Crystal & Symmetry & Case & Functional & Remark & Result \\
\hline
orthorhombic Zr$_{2}$Sn & Pnma & - & LDA & doubtful: it includes the strain energy of another functional's geometry & heat of formation -0.54 eV/atom \\
PtNiCu2Al6 & Cm & Ir substituting for Pt, 1 in 4 & SCAN+rVV10 & doubtful: it includes the strain energy of another functional's geometry & substitution energy 0.30 eV \\
tetragonal WOCl$_{4}$ (tungsten(VI) oxytetrachloride) & I4 & Ta incorporated on the W sublattice, substituted fraction x = 1/5 & rev-vdW-DF2 & doubtful: the moment doesn't fit the electron count, so bands are partly filled on this k-mesh & cell spin magnetic moment 0.745 μ_B; largest atomic spin magnetic moment 0.110 μ_B \\
InMnI$_{3}$ & - & (110) surface slab, film thickness ~8 Å, plane indexed on the ordered lattice, Cl replacing the outermost I atoms & r²SCAN & - & largest atomic spin magnetic moment 4.398 μ_B \\
orthorhombic Cd$_{2}$HgO$_{3}$ & Imm2 & (010) slab, 16.2 Å slab & r²SCAN & - & average nearest-neighbor distance ⟨d$_{NN}$⟩ 2.172 Å; extent of the slab's atomic coordinates along the surface normal 14.66 Å; shortest interatomic distance 2.081 Å \\
Ti2CrRh & P4/mmm & (110) surface, 8.5 Å film & LDA & - & magnetic moment 0.22 μB per atom \\
orthorhombic Ta$_{3}$W$_{3}$Mo$_{2}$ & Immm & - & PBEsol & without LO-TO splitting & highest-frequency Γ mode without LO–TO splitting 242 cm^-1 \\
tetragonal MnGe$_{2}$ & I4/mcm & Ga incorporated on the Ge sublattice, substituted fraction x = 1/16 & PBEsol & - & DOS near E$_{F}$ (about ±0.4 eV) 0.680 states/eV per atom; DOS spin polarization near E$_{F}$ 5.57 %; cell spin magnetic moment 11.4 μ_B; largest atomic spin magnetic moment 1.608 μ_B \\
monoclinic Ge$_{3}$Sb$_{2}$Se$_{2}$Te$_{4}$ & Cm & neutral Sb antisite on the Se site (site 1 of 2), 33 atoms per supercell, pure elements as reference & PET-MAD-S 1.6 (machine-learned potential) & doubtful: it includes the strain energy of another functional's geometry & formation energy E$_{f}$ 0.71 eV \\
orthorhombic BaBF$_{5}$ & Pmn2$_{1}$ & (100) slab, 12.4 Å slab & HSE06 & - & calculated lowest direct bandgap 8.616 eV \\
tetragonal VCo$_{3}$Ga$_{2}$ & P4/mmm & (110) slab, 5.7 Å slab & AM05 & - & DOS near E$_{F}$ (about ±0.2 eV) 1.002 states/eV per atom; DOS spin polarization near E$_{F}$ -31.84 %; largest atomic spin magnetic moment 1.137 μ_B \\
monoclinic Nb$_{3}$Rh$_{7}$ & C2/m & (100) slab, 6.9 Å slab & OFR2 & - & electron work function 3.91 eV \\
monoclinic Sn$_{2}$HfF$_{8}$ & C2/m & ultrathin sheet, thickness 1 layer & HSE06 & - & EA 1.40 eV \\
orthorhombic YAgZrS$_{4}$ & Imma & Bi incorporated on the S sublattice (next to 1 Ag, 2 Y and 1 Zr), substituted fraction x = 1/16 & HSE06 & doubtful: it includes the strain energy of another functional's geometry & substitution energy 4.13 eV \\
trigonal Cr$_{3}$Ta$_{2}$NbC$_{6}$ & P3m1 & P incorporated on the C sublattice (site 5 of 6), substituted fraction x = 1/24 & r²SCAN & doubtful & substitution energy 1.14 eV \\
W2ReS3Se3 & Cm & - & r²SCAN+D3(BJ) & - & unit cell dimension a 12.78 Å; b-axis lattice constant 3.265 Å; length of lattice vector c 9.874 Å; ρ 8.534 g/cm³; average nearest-neighbor distance ⟨d$_{NN}$⟩ 2.430 Å; interaxial angle β in the conventional cell 123.1 ° \\
monoclinic Pb$_{4}$O$_{2}$SBr$_{2}$ & C2/m & - & HSE12+SOC & doubtful & average electron effective mass 0.88 m_e \\
trigonal CaBe$_{2}$P$_{2}$ & P$\bar{3}$m1 & (11$\bar{2}$0) slab, 9.3 Å slab & WC & - & EA 2.79 eV \\
Cu3AsSe4 & Pmn21 & (010) surface, 13.4 Å film & HSE06 & - & electron work function 5.79 eV \\
MgScZnIn & F-43m & (110) surface, 7.2 Å film & r²SCAN & - & average nearest-neighbor distance ⟨d$_{NN}$⟩ 2.916 Å; extent of the slab's atomic coordinates along the surface normal 5.413 Å; shortest interatomic distance 2.857 Å \\
monoclinic Al$_{2}$Te$_{3}$ (aluminium telluride) & Cc & - & HSE06 & - & mean atomic volume 32.3 Å^3/atom \\
tetragonal ordered Hf$_{0.5}$Zr$_{0.5}$Si$_{0.5}$Ge$_{0.5}$O$_{4}$ & I$\bar{4}$m2 & - & SOGGA & - & heat of formation -2.94 eV/atom \\
monoclinic FeRhS$_{4}$ & P2$_{1}$/c & neutral vacant S site (next to 2 Fe, 1 Rh and 1 S), 24 atoms per supercell, pure elements as reference & r²SCAN & - & formation energy E$_{f}$ 1.61 eV \\
rhombohedral NbS$_{2}$H & R3m & ultrathin sheet, 2L & HSE06+D3 & - & calculated lowest direct bandgap 3.012 eV \\
Pd3Ni3GeSi5 & P4mm & Pt substituting for Ni (site 2 of 3), 1 in 12 & r²SCAN & - & DOS near E$_{F}$ (about ±0.4 eV) 0.286 states/eV per atom \\
CdZnO2 & P2 & Al substituting for Zn (site 2 of 2), 1 in 6 & HSE06 & - & calculated largest eigenvalue gap in the neighborhood of the Fermi level 1.296 eV; calculated E$_{LUMO}$ − E$_{HOMO}$ 0.000 eV \\
hexagonal PdAu$_{3}$Cu$_{2}$In$_{3}$ & P$\bar{6}$2m & (10$\bar{1}$0) slab, 19.8 Å slab & r²SCAN+SOC & - & calculated band gap E$_{g}$ 0.00 eV \\
orthorhombic LaCo$_{5}$P$_{3}$ & Cmcm & Cl incorporated on the P sublattice (6-fold site), substituted fraction x = 1/12 & BLYP & - & DOS near E$_{F}$ (about ±0.4 eV) 0.749 states/eV per atom \\
tetragonal Nb$_{2}$MoGa$_{2}$ & P4/mbm & (101) slab, 7.8 Å slab & HISS & - & DOS near E$_{F}$ (about ±0.2 eV) 0.382 states/eV per atom \\
tetragonal Sr$_{4}$SnP & P4/mmm & (101) slab, 17.4 Å slab & r²SCAN & - & electron work function 1.98 eV \\
In2Ga2AlN5 & C2 & (100) surface, 11.1 Å film & r²SCAN & - & average nearest-neighbor distance ⟨d$_{NN}$⟩ 1.930 Å; extent of the slab's atomic coordinates along the surface normal 10.80 Å; shortest interatomic distance 1.832 Å \\
tetragonal V$_{4}$SiSb$_{2}$ & I4/mcm & (101) slab, 10.5 Å slab & PBEsol & - & specific surface energy 1.83 J m-2 \\